Computed values

compound & symmetry & case & functional & remark & result & measured \\
\hline
Be1 K1 Sb1 & No. 194 & - & GGA-PBE & - & CBM effective mass 0.47 m0 & - \\
Pb1 Si5 Sn2 & No. 111 & - & LDA & - & density of electronic states g(E) within roughly 0.2 eV on either side of the Fermi level 0.023 states/eV per atom; polycrystalline Poisson's ratio ν (Hill average) 0.235; longitudinal wave velocity of the polycrystalline aggregate 5.114 km/s; speed of sound (shear waves, polycrystal) 3.009 km/s; ΘD (elastic) 341.9 K & - \\
Al2 P1 Sb1 & No. 156 & - & GGA-PBEsol & - & lowest zone-centre optic mode frequency (negative when imaginary) 62.44 cm^-1 & - \\
orthorhombic zinc silicon nitride & - & - & HSE06@PBE & - & calculated direct gap Eg,dir 5.201 eV & - \\
B3 zinc(II) oxide & - & - & LDA & - & arithmetic mean of the Voigt and Reuss shear moduli 42.37 GPa; Young's modulus (Voigt–Reuss–Hill average) 117.0 GPa; stiffness matrix element C11 190.2 GPa; stiffness matrix element C12 149.2 GPa; stiffness matrix element C44 68.61 GPa & ZnO (wurtzite, P63mc): shear modulus = 46 GPa (Voigt average from measured single-crystal stiffnesses), Young's modulus = 124 GPa \\
Mo3 S8 W1 & No. 44 & - & PET-OMat-S+D3(BJ) (machine-learned potential) & - & formation energy from the elements -1.0 eV atom⁻¹ & - \\
ScAlN2 & P3m1 & on the lattice of InAlN2 & HSE06 & - & calculated direct gap Eg,dir 4.168 eV & - \\
Nb1 O5 W1 & No. 107 & - & GGA-PBEsol & - & formation energy from the elements -2.3 eV atom⁻¹ & - \\
Ge3 Si3 Sn2 & No. 6 & ε_biax = +2.4% in the (001) plane & r²SCAN & - & atomic volume 26 Å^3/atom & - \\
Ga2 La1 O6 Y1 & No. 164 & - & GGA-PBEsol & - & calculated energy band gap 2.4 eV & - \\
Mo1 Ni8 V3 & No. 12 & - & GGA-PBEsol & - & atomic volume 11 Å^3/atom & - \\
Mo1 S2 Se6 W3 & No. 156 & -1.2% [11-20] uniaxial strain & PBE+D3(BJ) & - & cell parameter a 3.239 Å; unit-cell parameter c 25.24 Å; calculated density 8.644 g/cm^3; mean nearest-neighbor separation 2.485 Å; minimum distance from Mo to its nearest neighbors 2.513 Å; longest Mo bond length in the first coordination shell 2.523 Å & - \\
Al1 B3 N4 & No. 215 & +3% [111] uniaxial strain & SevenNet-0 (machine-learned potential) & - & total energy per atom referenced to zero strain 10.26 meV atom⁻¹; uniaxial stress (tension positive) 15.37 GPa & - \\
Ni2 O4 Zn1 & No. 227 & - & GGA-PBEsol & doubtful & mean Zn-site bond distance (CN = 4) 1.955 Å & - \\
SRO & No. 140 & ε_biax = +1.5% in the (001) plane & GGA-PBEsol & - & cell parameter a 5.571 Å; unit-cell parameter c 7.805 Å; calculated density 6.490 g/cm^3; mean nearest-neighbor separation 2.089 Å; minimum distance from Sr to its nearest neighbors 2.544 Å; longest Sr bond length in the first coordination shell 3.021 Å & unstrained SrRuO3 (orthorhombic, Pnma): density = 6.484 g/cm³ \\
Al2 S1 Se1 & No. 187 & - & PBE+D3(BJ) & - & stiffness matrix element C13 9.54 GPa; stiffness matrix element C33 37.31 GPa; stiffness matrix element C44 8.54 GPa; polycrystalline Poisson's ratio ν (Hill average) 0.251 & - \\
Cu2 K1 O3 Rb1 & No. 166 & - & LDA & - & atomic volume 22 Å^3/atom & - \\
Se5 Ta1 V1 & No. 107 & - & GGA-PBEsol & - & atomic volume 36 Å^3/atom & - \\
Al4 Ga1 Sb5 & No. 44 & - & PET-OMAD-S (machine-learned potential) & - & atomic volume 29 Å^3/atom & - \\
Na3AgS2 & Ibam & +1% biaxial strain in the (001) plane & GGA-PBE & - & CBM effective mass 0.39 m0 & - \\
InCuO & C2/c & - & GGA-PBEsol & - & density of electronic states g(E) within roughly 0.4 eV on either side of the Fermi level 0.204 states/eV per atom & - \\
Al1 Ga1 In2 Sb4 & No. 25 & ε_biax = -1% in the (001) plane & GGA-PBEsol & - & total energy per atom referenced to zero strain 1.493 meV atom⁻¹; mean biaxial stress (tension positive) -0.730 GPa & - \\
Ge1 Se4 Sn1 & - & 2D form, under an in-plane biaxial strain of -1.2% & GGA-PBE & doubtful: the gap is so narrow that the bands may be inverted & CBM effective mass 0.37 m0 & - \\
rock-salt NbC & Fm-3m & - & GGA-PBEsol & - & stiffness matrix element C44 171.3 GPa; polycrystalline Poisson's ratio ν (Hill average) 0.227; longitudinal wave velocity of the polycrystalline aggregate 8.759 km/s; speed of sound (shear waves, polycrystal) 5.205 km/s; ΘD (elastic) 772.0 K & C44 = 150 GPa (rock salt, single crystal), Poisson's ratio = 0.22 (298 K), Debye temperature = 637 K (NaCl type, 298 K, diffraction, X-ray Debye-Waller factors) \\